Calculated properties

| crystal | space group | case | functional | remark | result |
|---|---|---|---|---|---|
| reaction Rh(EtCp)(cod)* + O* → Rh(cyclo[CCH2CH2CHCHCH2CH2CH])(EtCp)* + OH* on Rh(211) precovered with 7.9 O per nm² | - | 1.78 nm² cell, cod: 1,5-cyclooctadiene | r2SCAN+rVV10//rev-vdW-DF2 | the same calculation in rev-vdW-DF2 missed its lab check on clean surfaces' barriers; the barrier may be too high, as the path starts above the reactants' lowest state; the surface itself rearranges; the slab's lower magnetic state isn't used; it binds differently on the clean surface; the clean surface's cell may differ in width | transition-state energy relative to that on the clean surface, both referenced to the gas phase 3.64 eV |
| bare β-Si₃N₄ (0001) surface | - | surface N atom (bonded to 2 Si, and to Cl of the adsorbate; 0.3 Å below the adsorbate-free surface's top heavy atom) beside reacted ClF3 (split into Cl (on N) and 3 × F (on Si)), areal coverage of 0.67 per square nanometer | r2SCAN on r2SCAN+rVV10 geometries | the surface is metastable, as it has a lower form; other products may be lower | N Bader charge (ground state) -1.53 e; N Bader charge (core-hole state, incl. hole charge) -1.25 e |
| reaction Ru(dmpd)2* → Ru(CH3C(CH)CHC(CH2)CH3)(dmpd)* + H* on Ru(0001) precovered with 1.3 dmpd per nm² | - | 1.59 nm² cell, dmpd: 2,4-dimethylpentadienyl | optB88-vdW//rev-vdW-DF2 | the same calculation in rev-vdW-DF2 missed its lab check on clean surfaces' barriers | transition-state energy relative to the adsorbed reactant 0.38 eV; transition-state energy relative to that on the clean surface, both referenced to the gas phase 0.33 eV |
| hydroxylated monoclinic ZrO₂ (1̄11) facet with 4.5 μ-OH groups per nm² | - | C atom (bonded to 3 H and N; one of 4 alike) of intact adsorbed Hf(NEtMe)4, areal coverage of 0.75 per square nanometer | r2SCAN on r2SCAN+rVV10 geometries | at best metastable, as a reacted form is lower; a bond of the surface opens | C Bader charge (ground state) 0.35 e; C Bader charge (core-hole state, incl. hole charge) -0.80 e; increase in the adsorbate's Bader electron population with the core hole (an overestimate of the charge transfer) 0.14; range of initial-state C 1s core-level shifts among like atoms (max − min) 0.33 eV |
| cubic Y₂O₃ | - | oxygen interstitial complexed with substitutional zirconium on the yttrium site (Oᵢ–Zr_Y), charge 0, spin 1/2, on the Y site with 6 O at a mean 2.28 Å, about C1 symmetry, nucleus: O with 1 Zr at 2.12 Å, 1 O at 2.17 Å and 3 Y at 2.30 to 2.52 Å, part of the defect and with the most spin | hybrid DFT (HSE06) | this charge is never the stable one | p-projected spin magnetization within the atom's PAW sphere 0.509 electrons |
| sinoite (Si₂N₂O) | - | substitutional nickel on the silicon site (Ni_Si), charge +1, spin 5/2, about C1 symmetry, nucleus: Si with 1 O at 1.61 Å and 3 N at 1.71 to 1.76 Å, 3.12 Å from the atom with the most spin | PBEsol on HSE06 geometries | the isotropic part lacks core polarization | isotropic ²⁹Si hyperfine parameter A_iso 1.90 MHz; b(²⁹Si) (A∥ = a + 2b) -0.45 MHz |
| amorphous Ru65Nb35 | - | melt-quenched | DFT (PBEsol) | a learned potential made the glass | volumetric mass density 10.7 g cm⁻³ |
| freestanding (100)-oriented film of rocksalt AlN (Fm-3m, 8 cation layers thick) | - | 2×2 slab model with a 32 Å² cross section, 3 H₂O added to each of its two faces | PBEsol on r2SCAN+rVV10 geometries | the same calculation in r2SCAN+rVV10 missed its lab check; it may have no barrier to the lower form; only metastable | surface energy γ (mean of both faces, relative to the crystal and free H2O at 0 K) -1.10 J m⁻²; ΔE_ads per H₂O vs. the bare slab (exothermic if negative) -1.765 eV |
| an O vacancy with added NH near the interface of amorphous Al2O3 on amorphous InGaZnO4 | - | 1.5 Å into the amorphous InGaZnO4 from interface 1 | HISS | one site in one model; a metastable level in HSE06; the passivant doesn't stay bonded at the defect; includes a wider rearrangement of the stack; an unsure charge correction; the same calculation in HSE06 missed its lab check | ε(+4/+3) − E_VBM, a-InGaZnO₄ 2.31 eV |
| bare β-Ga₂O₃ (010) surface | - | C atom (in C2H6N; bonded to 3 H and N; one of 2 alike) of reacted SiMe2(NMe2)2 (split into C4H12NSi (on Ga and O) and C2H6N (on Ga)), areal coverage of 0.73 per square nanometer | r2SCAN ΔSCF on r2SCAN+rVV10 geometries | its lab check passed, but had no case like this; the surface is metastable, as it has a lower form; other products may be lower | BE(C 1s) relative to E_vac of the surface prior to adsorption (single-line experimental calibration) 291.25 eV |
| Pca2₁ Hf₀.₅Zr₀.₅O₂ with 6.25% Sr on cation sites, compensated by vacancies on 3.12% of O sites | - | (001) film, ε_xx = ε_yy = -2%, single SQS cell (Hf₁₅Zr₁₅Sr₂O₆₂), lowest unconstrained switching pathway found, 32 f.u. switched | HSE06 on r2SCAN+rVV10 geometries | - | calculated band gap (at the transition state) 5.33 eV |
| Be on Ti's site in amorphous Ti38B25N37 | - | mean over sites | RPBE on r2SCAN geometries | not checked against measurements; a learned potential made the glass; some hops differ from the host atom's; only 2 sites gave a value; sites were chosen for an easy hop of the host's atom | impurity–vacancy binding energy with a neighboring V_Ti (positive values mean attraction) 0.11 eV; vacancy-hop activation energy relative to Ti self-diffusion (migration barrier difference minus binding energy) -0.78 eV |
| alpha-AlF₃ | - | substitutional vanadium on the aluminum site, best-case growth conditions for incorporation, μ_V = -1.14 eV and μ_Al = -3.44 eV with the elemental standard states as zero | r2SCAN with HSE06 band edges | not checked against measurements | defect formation energy at the valence band maximum (q = +1) -3.59 eV; defect formation energy at the valence band maximum (q = 0) 0.23 eV; defect formation energy at the valence band maximum (q = -1) 7.62 eV |
| gaseous SbCl2(SMe) | - | name: dichloro(methanethiolato)antimony | binary-encounter-Bethe (BEB) theory on G0W0 levels//ωB97X-D3(BJ) | this method missed its lab check | maximum total electron-impact ionization cross section 18.5 Å² |
| sodium and boron co-doped zinc blende ZnO, 4.17 at.% Na and 4.17 at.% B on the cation sublattice | - | cell and ions relaxed to zero stress, single Zn₄₄Na₂B₂O₄₈ SQS cell | DFT (r2SCAN) | not checked against measurements | unit-cell dimension a 4.522 Å |
| cubic Si | Fd3̄m | Na on an interstitial site at the 90° Lomer dislocation, Burgers vector 1/2⟨110⟩, line along ⟨110⟩, glide plane (001), core structure: 5/7 ring, one defect per 15.4 Å of line | DFT (r2SCAN) | the crystal between the cell's cores is strongly sheared | nearest-neighbor distance of Na in bulk, q = +1 2.51 Å; q_Löwdin(Na), bulk, defect charge +1 0.76 e |